Calculated properties

ωB97M-V//r2SCAN+rVV10 predicts that the reaction O-H* + Ru(EtCp)(dmpd) → O-Ru(EtCp)* + Hdmpd (Ru(EtCp)(dmpd) = (2,4-dimethylpentadienyl)(ethylcyclopentadienyl)ruthenium) at a full inhibitor layer of acetic acid (bound by AcOH + OH* → C2H3O2* + H2O; 3.4 per nm²), less one molecule per cell, on a-SiO₂ (4.1 OH/nm²) (1.45 nm² supercell) (remark: not checked against measurements; one patch of a glass that a learned potential made; the slab has a lower form) has an apparent barrier (transition state vs. separated reactants) of 0.74 eV, an activation energy from the adsorbed state of 1.62 eV, an inhibitor-induced shift in transition-state energy (inhibited minus uninhibited surface, each at its best site) of 1.19 eV, an energy of the adsorbed products relative to the separated reactants of -0.38 eV and a ΔE_r for non-interacting reactants going to non-interacting products of 1.04 eV.
ωB97M-V//ωB97X-D3(BJ) gives the polar dissociation of an isolated IrF(NH₂) molecule to Ir(NH₂)⁺ and F⁻ by electron impact (remark: not checked against measurements; a ground state's spin is unsure) a thermochemical reaction threshold ΔE(0 K) of 9.39 eV.
LC-ωPBE-D3(BJ)/SMD//B3LYP-D4 gives the aqueous cleavage of the Si-C bond of Si(OH)3-C2H5 (a cluster model of a low-k film, as made or after a plasma) by F⁻ (3 added explicit waters, c(etchant) = 1 mol/L, along the associative path) (remark: this method missed its lab check) a G_rel of the reactant complex (RC) at 25 °C, with the infinitely separated reactants set to zero of 24.2 kJ/mol, a free energy of the Si–F bond-forming transition state TS1 relative to the isolated reactants at 25 °C of 64.8 kJ/mol, a ΔG(INT) vs. separated reactants (adduct, 25 °C) of 62.0 kJ/mol, a ΔG of TS2 vs. separated reactants (Si–C cleavage + H transfer, 25 °C) of 184.8 kJ/mol and a ΔG_PC relative to isolated reactants (T = 25 °C) of -55.4 kJ/mol.
r2SCAN+rVV10 gives S adsorbed on free-standing monolayer 1T-PtS₂ (remark: depends on the cell's size; not checked against measurements) a binding energy of the free neutral atom to the sheet (positive if bound) of 2.42 eV.
LC-ωPBE-D3(BJ)/SMD//B3LYP-D4 predicts that H₃O⁺-mediated Si–C bond hydrolysis in Si(OSiH₃)(OH)₂–CH₃ (low-k SiCOH cluster model) in aqueous solution (with 3 extra water molecules treated explicitly, 1 mol L⁻¹ etchant, via a dissociative pathway) (remark: this method missed its lab check; the change with temperature is unreliable; probably too high, as the hydronium must stay beside the bond) has a log₁₀(k_TST/s⁻¹) per bond (80 °C, [etchant] = 1 M) of -15.3 and a log₁₀(k_TST/s⁻¹) per bond (160 °C, [etchant] = 1 M) of -11.9.
HSE06 + transition-state theory with r2SCAN prefactors gives interstitial H in amorphous InGaZnO4 of low density (5.53 g/cm³) (168-atom sample no. 4) (remark: a learned potential made the glass; the activation energy is too high, to judge by measurements; corrected for the glass's own relaxation) a log10(D [cm²/s]) (q = +1, T = 100 °C) of -18.7, a log10(D [cm²/s]) (q = +1, T = 200 °C) of -15.1, a log10(D [cm²/s]) (q = +1, T = 300 °C) of -12.8 and a log10(D [cm²/s]) (q = +1, T = 400 °C) of -11.2.
r2SCAN+rVV10 predicts that single Zn atom on freestanding pristine monolayer 1H-MoS₂ (at the top of the penetration barrier) has an E_def(sheet) of 6.96 eV.
ωB97M-V//ωB97X-D3(BJ) gives the dissociative (e,2e) ionization of gas-phase GeCl(OH) to OH⁺ and neutral GeCl (remark: not checked against measurements) a thermochemical reaction threshold ΔE(0 K) of 17.41 eV.
rev-vdW-DF2//r2SCAN+rVV10 gives the reaction Hf(OtBu)4 → Hf(OtBu)3* + OtBu* (Hf(OtBu)4 = tetrakis(tert-butoxo)hafnium) at a full inhibitor layer of acetylacetone (enol) (bound by Hacac → C5H7O2* + ½ H2; 2.5 per nm²), less one molecule per cell, on bare Ru(0001) surface (1.57 nm² supercell) (remark: not checked against measurements; from a constrained structure, not a true saddle) an apparent barrier (transition state vs. separated reactants) of 0.44 eV, an activation energy from the adsorbed state of 1.50 eV and an inhibitor-induced shift in transition-state energy (inhibited minus uninhibited surface, each at its best site) of 2.10 eV.
ωB97X-D3(BJ) gives gaseous CH2=CF (name: 1-fluorovinyl radical) a bond length r(C-F) of 1.310 Å, a d(C–C) of 1.311 Å, a shortest C–H bond length of 1.081 Å and a greatest internuclear distance among the carbon–hydrogen bonds of 1.087 Å.
RPBE//rev-vdW-DF2 predicts that the reaction Al(CH3)2* + TiF4* → Al(CH3)2F* + TiF3* on Al-terminated γ-TiAl(110) (remark: this method puts whole depositions too far uphill; may include the slab's own magnetism) has a Δ_rE for separately adsorbed species of 0.22 eV.
r2SCAN+rVV10 gives a full inhibitor layer of acetic acid (bound by AcOH + H* → C2H3O2* + H2) on Si(100) (2×1) reconstructed surface with every dimer atom capped by one H (1.18 nm² periodic slab, molecular surface concentration 6.8 nm⁻²) (remark: this layer may not form) a widest opening diameter with the most weakly bound molecule removed of 2.6 Å, a projected vdW area of the molecules per unit surface area, overlaps counted once of 0.98, a diameter of the widest gap between adsorbed molecules of 0.3 Å and a mean z_top of the molecules above the surface of 4.3 Å.
r2SCAN ΔSCF on r2SCAN+rVV10 geometries predicts that a C atom (bonded to H and 2 C; one of 3 alike) of intact adsorbed pyridine on a-Al₂O₃ (7.2 OH/nm²) (surface coverage 0.90 nm⁻²) (remark: not checked against measurements; one small patch, and a learned potential made the glass; the surface is metastable, as it has a lower form) has a core-level C 1s binding-energy shift (relative to C bonded to H and 2 C in gaseous pyridine, 1.39 and 1.39 Å from its heavy neighbours) of 0.32 eV, an initial-state part of the C 1s shift (relative to C bonded to H and 2 C in gaseous pyridine, 1.39 and 1.39 Å from its heavy neighbours) of 1.16 eV and a final-state (screening) part of the C 1s shift (relative to C bonded to H and 2 C in gaseous pyridine, 1.39 and 1.39 Å from its heavy neighbours) of -0.84 eV.
HSE06 on r2SCAN+rVV10 geometries predicts that La-doped wurtzite Al₀.₆₇Sc₀.₃₃N with La on 4.17% of cation sites (cell relaxed to zero stress, single Al₃₀Sc₁₆La₂N₄₈ SQS, all units switched together via the layered hexagonal phase) (remark: not checked against measurements) has a polarization switching barrier of 126.9 meV per formula unit.
rev-vdW-DF2 gives BF₂ on B-precovered Mo(321) (23.4 B/nm²) (surface cell area 1.11 nm²) (remark: the layer has a lower arrangement that the search missed) a shortest bond from adsorbate B to surface B of 1.74 Å and a d_F–B of the adsorbed species of 1.33 Å.
r²SCAN predicts that layered hexagonal (held flat) GaN with Zn on 16.7% of the cation sites and Ti on 16.7% of the cation sites (stress-free, one quasi-random Ga32Zn8Ti8N48 cell) (remark: the same calculation in HSE06 missed its lab check) has a calculated electronic band gap (counting any defect levels) of 1.03 eV.